B3LYP-D4/C-PCM run on second transition state for Si–Ge bond breaking in SiGe etching by liquid water (cluster model Si(GeH3)F2-GeH3), 3 further explicit waters, in pure water, associative path; at this point: Si-Ge breaks finished: Si–Ge distance to the leaving group = 3.284 Å, magnitude of the imaginary vibrational frequency = 67 cm⁻¹
DFT (r2SCAN) run on heavily magnesium-doped InAs (F-43m, 1.1×10²¹ dopant atoms/cm³ on 6.25% of the indium sites), periodic doping with neutral atoms, cell held at the pristine r2SCAN+rVV10 size and shape (remark: not checked against measurements) finished: direction-averaged linear strain of the lattice at zero stress = -0.168 %, linear lattice strain per unit dopant concentration = -1.51 Å^3, calculated band gap change due to dopant-induced lattice strain alone = 0.028 eV